Calculated properties

Calculations on the (010) KO$_3$I surface in P2$_1$/m (6.4 Å slab) with DFT-PBEsol yield an average nearest-neighbor distance of 1.978 Å, a vertical distance between the film's topmost and bottommost nuclei of 5.449 Å and a closest atom–atom distance of 1.806 Å.
Calculations on the (10-10) surface of Sc2TiB6 in P6/mmm (13.9 Å film) with DFT-r2SCAN yield an average nearest-neighbor distance of 1.965 Å, a vertical distance between the film's topmost and bottommost nuclei of 12.66 Å and a closest atom–atom distance of 1.609 Å.
With DFT-PBEsol, we obtain for the (11$\bar{2}$0) Al$_2$BPAs$_2$ surface in P3m1 (5.6 Å slab) an average nearest-neighbor distance of 2.191 Å, a vertical distance between the film's topmost and bottommost nuclei of 4.619 Å and a closest atom–atom distance of 1.834 Å.
Calculations on a sheet of ZrVS2Se2 in P2/m (1 layer) with r2SCAN+D3(BJ) yield an average nearest-neighbor distance of 2.482 Å, a z$_{max}$ − z$_{min}$ of the atomic positions of 3.295 Å, a length of lattice vector a of 3.539 Å and a b lattice parameter of 6.117 Å.
With DFT-HSE06, we obtain for a (010) slab of Li$_2$PbO$_3$ (lithium metaplumbate) in C2/c (4.6 Å slab) an average nearest-neighbor distance of 1.995 Å, a vertical distance between the film's topmost and bottommost nuclei of 3.154 Å and a closest atom–atom distance of 1.931 Å.
With DFT-HSE06, we obtain for the (11$\bar{2}$0) CdGaSbTe surface in R3m (4.4 Å slab) an average nearest-neighbor distance of 2.653 Å, a vertical distance between the film's topmost and bottommost nuclei of 2.784 Å and a closest atom–atom distance of 2.589 Å.
Calculations on a (110)-oriented film of MgAg$_2$Cu (thickness ≈ 11 Å, Li substituted for the outermost Ag) with DFT-PBEsol yield an average nearest-neighbor distance of 2.670 Å, a z$_{max}$ − z$_{min}$ of the atomic positions of 9.636 Å and a substituent–host NN distance in the slab of 2.715 Å.
Calculations on the (11$\bar{2}$0) WCoNi$_2$Si$_5$ surface in P3m1 (3.7 Å slab) with DFT-r2SCAN yield an average nearest-neighbor distance of 2.234 Å, a vertical distance between the film's topmost and bottommost nuclei of 2.563 Å and a closest atom–atom distance of 2.165 Å.
Calculations on an ultrathin sheet of Zr$_2$VSe$_6$ in R$\bar{3}$ (1 ML) with r2SCAN+D3(BJ) yield an average nearest-neighbor distance of 2.579 Å, a z$_{max}$ − z$_{min}$ of the atomic positions of 3.117 Å and a length of lattice vector a of 6.364 Å.
Calculations on the (10$\bar{1}$1) Pt$_2$CuIn$_4$ surface in R$\bar{3}$m (7.4 Å slab) with DFT-r2SCAN yield an average nearest-neighbor distance of 2.656 Å, a vertical distance between the film's topmost and bottommost nuclei of 5.621 Å and a closest atom–atom distance of 2.559 Å.
Calculations on the (110) MgLa$_3$Pt$_2$AuIn$_2$ surface in Amm2 (8.0 Å slab) with DFT-r2SCAN yield an average nearest-neighbor distance of 2.833 Å, a vertical distance between the film's topmost and bottommost nuclei of 7.360 Å and a closest atom–atom distance of 2.635 Å.
Calculations on the (111) YGa$_3$ surface in Pm$\bar{3}$m (12.2 Å slab) with DFT-r2SCAN yield an average nearest-neighbor distance of 2.893 Å, a vertical distance between the film's topmost and bottommost nuclei of 9.969 Å and a closest atom–atom distance of 2.750 Å.
Calculations on an ultrathin sheet of Hf$_3$Zr$_2$S$_6$Te$_4$ in Cm (1 ML) with rVV10 yield an average nearest-neighbor distance of 2.650 Å, a z$_{max}$ − z$_{min}$ of the atomic positions of 4.002 Å, a length of lattice vector a of 3.768 Å and a b lattice parameter of 33.10 Å.
Calculations on the (11$\bar{2}$0) Hf$_2$AsP surface in P6$_3$/mmc (3.7 Å slab) with DFT-PBEsol yield an average nearest-neighbor distance of 2.531 Å, a vertical distance between the film's topmost and bottommost nuclei of 2.739 Å and a closest atom–atom distance of 2.502 Å.
With DFT-r2SCAN, we obtain for the (001) surface of ZrP2O7 in Pnnm (8.2 Å film) an average nearest-neighbor distance of 1.568 Å, a vertical distance between the film's topmost and bottommost nuclei of 7.907 Å and a closest atom–atom distance of 1.453 Å.
Calculations on the (10$\bar{1}$0) RhPt$_2$Zn surface in R$\bar{3}$m (7.9 Å slab) with DFT-r2SCAN yield an average nearest-neighbor distance of 2.592 Å, a vertical distance between the film's topmost and bottommost nuclei of 7.325 Å and a closest atom–atom distance of 2.539 Å.
With DFT-PBEsol, we obtain for a (100) film of CePd2Si2 (about 8 Å thick, with La for the outermost Ce) an average nearest-neighbor distance of 2.521 Å, a z$_{max}$ − z$_{min}$ of the atomic positions of 6.362 Å and a substituent–host NN distance in the slab of 3.160 Å.
Calculations on the (11$\bar{2}$0) InGa$_2$AlO$_6$ surface in R$\bar{3}$ (10.3 Å slab) with DFT-HSE06 yield an average nearest-neighbor distance of 1.883 Å, a vertical distance between the film's topmost and bottommost nuclei of 9.905 Å and a closest atom–atom distance of 1.766 Å.
With DFT-r2SCAN, we obtain for the (100) NbWGe$_2$Si$_2$ surface in C2/m (8.1 Å slab) an average nearest-neighbor distance of 2.576 Å, a vertical distance between the film's topmost and bottommost nuclei of 6.769 Å and a closest atom–atom distance of 2.506 Å.
Calculations on the (11-20) surface of CsScS2 in P63/mmc (5.7 Å film) with DFT-HSE06 yield an average nearest-neighbor distance of 2.708 Å, a vertical distance between the film's topmost and bottommost nuclei of 5.318 Å and a closest atom–atom distance of 2.413 Å.
Calculations on the (110) surface of LaAgInGa in F-43m (5.0 Å film) with DFT-r2SCAN yield an average nearest-neighbor distance of 2.957 Å, a vertical distance between the film's topmost and bottommost nuclei of 3.316 Å and a closest atom–atom distance of 2.934 Å.
With DFT-PBEsol, we obtain for a (001) film of Y5GeTe4 (about 9 Å thick, with Lu for the outermost Y) an average nearest-neighbor distance of 2.866 Å, a z$_{max}$ − z$_{min}$ of the atomic positions of 6.361 Å and a substituent–host NN distance in the slab of 2.657 Å.
Calculations on the (100) Ba$_2$SrAg surface in Pnma (8.5 Å slab) with DFT-r2SCAN yield an average nearest-neighbor distance of 3.367 Å, a vertical distance between the film's topmost and bottommost nuclei of 7.066 Å and a closest atom–atom distance of 3.174 Å.
Calculations on the (100) BaMgO$_2$ surface in P4/nmm (5.9 Å slab) with DFT-HSE06 yield an average nearest-neighbor distance of 2.149 Å, a vertical distance between the film's topmost and bottommost nuclei of 4.061 Å and a closest atom–atom distance of 2.006 Å.